Compound	Case	Functional	Computed E$_{gap}$ [eV]
Y$_3$SbTe$_6$	nanosheet	PBEsol	1.06